Calculated properties

Compound; System; Method; Remark; Transition level above valence band of amorphous InGaZnO4 (+2/0) [eV]; Transition level above valence band of amorphous InGaZnO4 (0/-2) [eV]
interstitial O near the a-Al2O3/a-InGaZnO4 interface; depth 6.0 Å in amorphous InGaZnO4 measured from interface 2, 2 O bonds in the +2 charge state, 1 Ga + 3 In + 1 Zn bonds in the -2 charge state; r2SCAN meta-GGA; "one site in one model; the glass itself may hold the carrier; includes a wider rearrangement of the stack; the defect moves or rebonds away from this site; not converged with the cell's size; the same calculation in HSE06 missed its lab check"; 0.24; 0.84